DFT results

| Crystal | Space group | Functional | 44 component of the elastic stiffness tensor in Voigt notation [GPa] | 55 component of the elastic stiffness tensor in Voigt notation [GPa] | 66 component of the elastic stiffness tensor in Voigt notation [GPa] | 15 component of the elastic stiffness tensor in Voigt notation [GPa] | 25 component of the elastic stiffness tensor in Voigt notation [GPa] | 35 component of the elastic stiffness tensor in Voigt notation [GPa] |
|---|---|---|---|---|---|---|---|---|
| Mg5Al7O16 | P2/m | DFT (r2SCAN) | 123 | 115 | 55.6 | 4.8 | -4.9 | -0.1 |